Task: estimate the r2SCAN meta-GGA result for the V_{O}-H_{i} associate in θ-Al2O3 (charge -1, at a 3-fold site of O, Cs symmetry, local vibrational mode: the highest of 3, an asymmetric Al-H-Al stretch).
Answer: fraction of the mode's kinetic energy localized on the defect's H atom 0.98

Q: What does one-shot HSE06 on r2SCAN+rVV10 orbitals and geometries give for an unsupported (110) nanosheet comprising 2 cationic layers of t-Hf0.5Zr0.5O2 (P42/nmc) (indexed on a 3.6 × 3.6 × 5.2 Å cell, Hf and Zr in alternate planes, in-plane lattice relaxed, with areas as cut, bare, held to its symmetry) (remark: not checked against measurements; the film left that phase as it relaxed, and what it became depends on the search)?
A: The surface excess energy per unit area relative to the parent crystal, averaged over both sides is 2.678 J/m² and the energy measured from that of the bulk P21/c monoclinic structure is 2317.8 meV per cation.

Q: What does DFT-LDA give for rutile TiO2 with 2 Y for Ti and 1 O vacancy in 8 formula units (lowest arrangement found, stress-free, space group Imm2, the ideal rutile cell's axes a ≤ b) (remark: the same calculation in PBEsol on the r2SCAN+rVV10 structure missed its lab check)?
A: The a-axis high-frequency permittivity ε∞ is 5.41, the clamped-ion permittivity along the b axis is 5.41 and the cc component of the high-frequency dielectric tensor ε∞ is 6.00.

Q: What does r2SCAN meta-GGA give for the F_{O}-Li_{Ga} associate in monoclinic Ga2O3 (lowest-energy configuration for each charge state) (remark: not checked against measurements)?
A: The (+/0) level relative to the valence band maximum is 0.32 eV, the pressure coefficient of ε(+1/0) − EV is -8 meV/GPa and the pressure dependence of the (+1/0) level depth below EC, d(EC − ET)/dP is 53 meV/GPa.

Q: What does B2GP-PLYP-D3(BJ)//ωB97X-D3(BJ) give for the gas-phase ion-pair formation e⁻ + Ta(NtBu)(OH)2 → Ta(NtBu)(OH)⁺ + OH⁻ + e⁻ (remark: not checked against measurements)?
A: The thermochemical threshold at 0 K is 10.25 eV.

Task: estimate the transition-state theory on rev-vdW-DF2//r2SCAN+rVV10 result for the reaction RuCpEt(CO)2 → Ru(C5H5)(CO)2* + Et* (RuCpEt(CO)2 = dicarbonyl(cyclopentadienyl)(ethyl)ruthenium) on amorphous HfO2 with 6.7 OH per nm² (1.19 nm² cell, gas at 10 Pa) (remark: this method missed its lab check on sticking probabilities; a lower path may exist; a structure isn't fully relaxed; one patch of a glass that a learned potential made; the saddle may be that of another motion; with estimated vibrations).
Answer: log10(k/s⁻¹) from the adsorbed state at 250 °C -10.4

Q: What does HSE06 on r2SCAN geometries give for an In atom (neighbours O at 2.06, 2.09, 2.11, 2.13 and 2.21 Å; nearest metal Ga at 3.13 Å; 2.48 Å from the defect) at an O vacancy (charge +2; the missing O was bonded to 3 In and 1 Ga; nearest metals Ga at 2.1 Å, In at 2.5 Å, In at 2.5 Å, In at 2.6 Å and Zn at 2.8 Å) in amorphous oxide with a metal composition of In:Ga:Zn = 4:1:1 (remark: such values missed their lab check, which had only other elements; a learned potential made the glass)?
A: The ¹¹⁵In C_Q is 151 MHz and the η (EFG) is 0.43.

Task: estimate the transition-state theory on optB88-vdW//r2SCAN+rVV10 result for the reaction O-H* + Ru(EtCp)(NC4H4) → O-Ru(EtCp)* + pyrrole (Ru(EtCp)(NC4H4) = (ethylcyclopentadienyl)(pyrrolyl)ruthenium) at a full inhibitor layer of bis(dimethylamino)dimethylsilane (bound by SiMe2(NMe2)2 + H* → SiC4H12N* + C2H7N; 2.1 per nm²), less one molecule per cell, on a-SiO2 with a surface OH coverage of 4.1 per nm² (1.45 nm² periodic slab, gas held at 10 Pa) (remark: not checked against measurements; no saddle was found; one patch of a glass that a learned potential made; the products lie above the transition state; the reference layer relaxed to a lower form; the slab has a lower form; with estimated vibrations).
Answer: log10 of the reaction probability at 250 °C -8.4

Q: What does PBE0-D3(BJ)//ωB97X-D3(BJ) give for the gas-phase dissociation Si(NMe2)(OH) → Si(NMe2) + OH (remark: not checked against measurements)?
A: The bond dissociation energy (BDE) at 0 K is 4.95 eV.

Q: What does r2SCAN+rVV10 give for the reaction Si-H + NH3 → Si-NH2 + H2 of one molecule with one Si-H bond in a-SiC:H (42 at.% H, Si40C44H60) (one 1.5 Å bond chosen for a low-energy saddle point, first coordination shell 1 H + 3 C around the attacked Si and 1 Si around the leaving H) (remark: the glass is a bond-switching model; other bonds change too; rough, as the saddle's unstable mode wasn't resolved)?
A: The zero-point energy correction to the transition-state energy relative to the free gas and the empty glass is 0.11 eV.

Q: What does RPBE//rev-vdW-DF2 give for cyclo[C(C(CH2)(CH3))CHCHC(CH3)CHCH] adsorbed on Ru(10-11) (remark: the same calculation in rev-vdW-DF2 missed its lab check)?
A: The adsorption energy E_ads (negative = bound) is -1.53 eV and the formation energy with CH4(g) and H2(g) as reference states is 9.72 eV.

Task: estimate the r2SCAN meta-GGA result for Hf0.5Zr0.5O2 in the polar orthorhombic Pca2_1 structure with W replacing 12.5% of the cations and 6.25% of the cation sites left empty for charge compensation (no applied stress, one quasirandom Zr14Hf12W4O64 supercell, single-domain homogeneous reversal, Pbcm-mediated, O crossing from one side of the cation planes to the other) (remark: not checked against measurements; the polar phase is strongly distorted).
Answer: polarization switching barrier 179.8 meV per formula unit, energy offset of the reversed-polarization state from the starting state, without dopant migration 7.0 meV per formula unit and Ps along c (ΔP/2) 86.2 μC/cm²

Task: estimate the r2SCAN meta-GGA result for the point defect V_{Zn} in zinc-blende ZnS (F-43m) (lowest-energy configuration for each charge state) (remark: not checked against measurements).
Answer: charge-state -2 relaxation volume, Fermi level pinned to the valence band edge -9.0 Å³, Ω_rel for q = -2 with EF at the conduction-band minimum -27.7 Å³, strain derivative of the defect formation energy, dE_f/dε, for biaxial tension in the (001) plane, q = -2, EF at the VBM 35 meV/% and ∂E_form/∂ε for [110] uniaxial loading with free lateral relaxation, tensile strain positive, charge -2, Fermi energy at the VBM 18 meV/%

Task: estimate the RPBE on r2SCAN geometries result for the point defect Ru_{N} in Nb2N (P-31m) (lowest-energy inequivalent site, rich limits bounded by the elemental phases or spontaneous vacancy formation, competing compounds not considered) (remark: not checked against measurements).
Answer: dissolution energy of Ru from bulk Ru (Nb-rich) 3.71 eV and dissolution energy of Ru from bulk Ru (N-rich) 6.15 eV

Task: estimate the r2SCAN on HSE06 geometries result for the As_{Si}-Pt_{Si} associate in diamond cubic Si (charge 0, spin 1/2, about Cs symmetry, nucleus: Pt with 3 Si at 2.31 to 2.33 Å and 1 As at 2.43 Å, part of the defect and with the most spin) (remark: transition-metal guests' couplings missed their lab check; much of the isotropic part may be the PAW potential's error; the orbital term is left out, and may be large; in a test radical the isotropic part was over 25% off the all-electron value).
Answer: average of the three principal values of the ¹⁹⁵Pt hyperfine tensor -385 MHz

Task: estimate the r2SCAN meta-GGA result for an O atom (neighbours Ga at 1.82 Å (which has 4 O), Ga at 1.84 Å (5 O), Ga at 1.90 Å (4 O); 2.58 Å from the defect) at interstitial H (charge -1; as H on metal; nearest metals Ga at 1.6 Å, Ga at 2.5 Å, Ga at 2.8 Å, Ga at 3.0 Å and Ga at 3.3 Å) in amorphous Ga-Zn oxide (Ga:Zn = 5:1) (remark: such values missed their lab check; a learned potential made the glass; usually not the lowest form at this charge).
Answer: oxygen-17 quadrupolar coupling C_Q 5.53 MHz and η (EFG) 0.34

Task: estimate the scalar-relativistic CCSD(T) result for the cobalt–indium neutral-atom pair in isolation (b = 0 trajectory on the lowest electronic state found, as a function of relative translational energy) (remark: not checked against measurements; less sure, as one determinant describes the pair poorly).
Answer: apsis of the collision at 1 eV 1.974 Å, apsis of the collision at 3 eV 1.845 Å, apsis of the collision at 10 eV 1.616 Å and apsis of the collision at 30 eV 1.371 Å

Task: estimate the ωB97X-D3(BJ) result for gaseous LaCl2Br⁺ (doublet, cation of: bromodichlorolanthanum).
Answer: zero-point energy 0.073 eV

Q: What does r2SCAN meta-GGA give for an O atom (bonded to 2 In, 1 Ga and 1 Zn; 2.77 Å from the defect) at an O vacancy (charge 0; the missing O was bonded to 3 In and 1 Zn; nearest metals Zn at 1.6 Å, In at 1.6 Å, In at 2.3 Å, In at 2.5 Å and Ga at 3.6 Å) in amorphous InGaZnO4 (remark: such values missed their lab check; a learned potential made the glass)?
A: The oxygen-17 quadrupolar coupling C_Q is 2.80 MHz and the η (EFG) is 0.78.

Task: estimate the r2SCAN+rVV10 result for the reaction MoOF4 → MoOF3* + F* at a full inhibitor layer of acetic acid (bound by AcOH → C2H3O2* + ½ H2; 7.4 per nm²) on bare W(110) (1.48 nm² cell) (remark: an unconfirmed saddle; its electronic state is in doubt; the inhibitors move aside, over an unknown barrier).
Answer: Bader partial charge on the reacting W atom in the transition-state structure 0.39 e, Bader partial charge on the reacting Mo atom in the transition-state structure 2.71 e and Bader partial charge on the reacting F atom in the transition-state structure -0.73 e

Task: estimate the ωB97M-V/C-PCM//B3LYP-D4 result for Si-C cleavage by F⁻(aq) in Si(OH)3-CH2SiH3 (cluster model for SiC or SiCO) (associative pathway, 3 additional explicit waters, etchant concentration 1 mol/L) (remark: this method missed its lab check; in ωB97M-V/SMD it lies below a neighboring minimum, so is no barrier from that side).
Answer: first transition-state free energy referenced to the reactants at infinite separation (silicon–fluorine bond formation, 25 °C) 47.4 kJ mol⁻¹

Task: estimate the detailed balance with unit sticking on RPBE//rev-vdW-DF2 result for TaI4 adsorbate on TaSi2(10-12), Si-terminated (remark: the same calculation in rev-vdW-DF2 missed its lab check on binding energies).
Answer: desorption rate constant at 200 °C, log10(k/s⁻¹) -1.7, desorption rate constant at 300 °C, log10(k/s⁻¹) 1.7 and desorption rate constant at 400 °C, log10(k/s⁻¹) 4.1

Q: What does DFT (PBEsol) give for a single Ir atom adsorbed on TiN(111) with a complete O overlayer at the bulk-continuation N sites (not reacted with the substrate) (remark: the same calculation in r2SCAN+rVV10 missed its lab check; rests on an intact structure that is metastable against reacting with the surface; an idealized termination)?
A: The single-atom adsorption strength relative to the gas-phase atom (higher = more strongly bound) is 2.25 eV.

Q: What does r2SCAN-D4//ωB97X-D3(BJ) give for the gas-phase dissociative electron attachment e⁻ + AgCl(NH3) → Ag(NH3)⁻ (as loosely held pieces) + Cl (remark: not checked against measurements)?
A: The thermochemical threshold at 0 K is 3.09 eV.

Q: What does r2SCAN-D4/SMD//B3LYP-D4 with no outer waters give for the aqueous equilibrium [Fe(H2O)6]²⁺ + NH3 ⇌ [Fe(NH3)(H2O)5]²⁺ + H2O (remark: the same calculation in ωB97M-V/SMD missed its lab check; the method's mean absolute error on like measurements is 8.8 log units)?
A: The log10 of the stability constant at 25 °C is 4.8.

Q: What does rev-vdW-DF2 give for the surface reaction SiCH3(ads) + H(ads) → CH4(ads) + Si(ads) on Si-terminated IrSi(011) (lattice parameters b < a < c) (remark: this method missed its lab check)?
A: The activation barrier from reactants adsorbed at infinite separation is 1.82 eV.

Q: What does binary-encounter-Bethe (BEB) theory on Hartree-Fock orbitals with an ωB97M-V threshold give for gaseous Fe(CO)4(PH3) (name: tetracarbonyl(phosphine)iron) (remark: not checked against measurements; its ionization threshold is unsure; Hartree-Fock's electronic state may differ from DFT's)?
A: The electron-impact total ionization cross section (TICS) at 50 eV is 14.9 Å², the electron-impact total ionization cross section (TICS) at 70 eV is 16.8 Å², the electron-impact total ionization cross section (TICS) at 100 eV is 17.3 Å², the electron-impact total ionization cross section (TICS) at 200 eV is 15.0 Å², the electron-impact total ionization cross section (TICS) at 500 eV is 9.54 Å² and the electron-impact total ionization cross section (TICS) at 1000 eV is 5.99 Å².

Task: estimate the LDA on r2SCAN+rVV10 geometries result for tetragonal-phase (P4mm) PbTiO3(001) with RuO2-terminated SrRuO3(001) top and bottom contacts shorted together (17 cation planes thick, ending in PbO, cubic perovskite SrRuO3 strained to fit the film, abrupt single-domain model, with Sr in place of all the outermost cations at its top interface) (remark: not checked against measurements; carriers spilled into the film in r2SCAN+rVV10, so barriers and fields reflect a pinned band edge, not the interface; sensitive to spin; a band edge is near the Fermi level in r2SCAN+rVV10, so carriers may spill into the film).
Answer: up-minus-down polarization difference in n-type SBH, averaged over both electrodes -0.34 eV

Task: estimate the RPBE//rev-vdW-DF2 result for an adsorbed layer of hydrogen atoms on the Si termination of hexagonal-phase MoSi2(10-11) (1.07 nm² surface supercell) (remark: not checked against measurements).
Answer: ΔEf per adsorbate at 0.9 nm^-2 vs. H2(g), mean -0.31 eV, ΔEf per adsorbate at 3.7 nm^-2 vs. H2(g), mean -0.27 eV, ΔEf per adsorbate at 5.6 nm^-2 vs. H2(g), mean -0.22 eV, ΔEf per adsorbate at 11.2 nm^-2 vs. H2(g), mean -0.16 eV, ΔEf per adsorbate at 13.1 nm^-2 vs. H2(g), mean -0.13 eV and ΔEf per adsorbate at 15.0 nm^-2 vs. H2(g), mean -0.12 eV

Task: estimate the ωB97X-D3(BJ) result for gaseous TaCl5(PMe3)⁺ (doublet, cation of: pentachloro(trimethylphosphine)tantalum).
Answer: maximum Cl–Ta–P valence angle 166 degrees

Task: estimate the ωB97M-V//ωB97X-D3(BJ) result for gaseous SnCl(OtBu) (name: (tert-butoxo)chlorotin) (remark: not checked against measurements).
Answer: adiabatic electron affinity (EA_a) 1.12 eV

Task: estimate the r2SCAN+rVV10 result for Sc dopant on the Zr site at the 180° (010) domain wall in orthorhombic Pca2_1 ZrO2 (defect at (0, 0, 0) of the nonpolar prototype cell, charge state -1, one per 54 Å² of a wall that preserves the tetragonal pattern and polar-layer registry and moves with each O staying in its cation tetrahedron) (remark: not checked against measurements).
Answer: Eb of the pristine domain wall (same wall area) 0.096 eV